Calculated properties

| Formula | Space group | Case | Theory | Remark | Result |
|---|---|---|---|---|---|
| TiIn3 | #139 | - | PET-MAD-S 1.6 (machine-learned potential) | without LO-TO splitting | highest-frequency Γ mode without LO–TO splitting 197 1/cm |
| In2Te | #12 | - | r²SCAN | doubtful; without LO-TO splitting | highest-frequency Γ mode without LO–TO splitting 109 1/cm |
| AlBiSe | P21/m | -2.4% uniaxial strain along [010] | rVV10 | without LO-TO splitting | highest-frequency Γ mode without LO–TO splitting 370 1/cm |
| Mg3HgSe2Te2 | P3m1 | - | GGA-PBEsol | - | lowest optical phonon frequency at Γ (imaginary shown as negative) 22.20 1/cm |
| GaAlTe3 | #155 | - | GGA-PBEsol | - | mean atomic volume 26.9 Å³ per atom |
| ordered Mg0.2Cd0.8S0.4Se0.6 | #160 | uniaxially strained by -4.5% along [0001], zero transverse strain | r²SCAN | - | computed bandgap energy 1.51 eV |
| 1T-HfSe2 | - | under uniaxial strain of -2.4% in the [11-20] direction | HSE06+D3(BJ) | without LO-TO splitting | highest-frequency Γ mode without LO–TO splitting 240 1/cm |
| B2PAs | Pmc21 | +2.4% biaxial strain in the (001) plane | r²SCAN | without LO-TO splitting | highest-frequency Γ mode without LO–TO splitting 751 1/cm |
| PbCrF6 | #166 | - | MACE-MPA-0 (machine-learned potential) | - | mean atomic volume 13.7 Å³ per atom |
| Ta4C3O | Pm-3m | - | TM | - | mean atomic volume 11.0 Å³ per atom |
| Ba2SrPbSe4 | P2/m | +2.25% biaxial strain in the (001) plane | r²SCAN | - | cell parameter a 8.047 Å; lattice constant b 4.658 Å; unit-cell parameter c 7.763 Å; D_calc 5.387 g cm⁻³; average nearest-neighbor distance ⟨dNN⟩ 3.210 Å; shortest Ba–X distance (X in the first shell) 3.301 Å |
| NiSiO3 | #148 | under uniaxial strain of -1.5% in the [0001] direction | MACE-MPA-0 (machine-learned potential) | without LO-TO splitting | highest-frequency Γ mode without LO–TO splitting 775 1/cm |
| NbRh4Al5 | P4/mmm | - | HSE06 | - | stiffness matrix element C33 290.3 GPa; stiffness matrix element C44 128.2 GPa; VRH Poisson's ratio 0.269; longitudinal sound velocity vl (polycrystalline) 6.703 km/s; aggregate shear-wave velocity VS 3.769 km/s; ΘD (elastic) 521.0 K |
| Pt3Cu2Ge | #65 | - | GGA-PBEsol | - | mean atomic volume 13.7 Å³ per atom |
| Mo4CoSi | #97 | - | HSE06 | - | computed bandgap energy 0.00 eV |
| BeZnSi2Sb3P | #1 | - | GW (G0W0@r2SCAN) | - | computed bandgap energy 1.27 eV |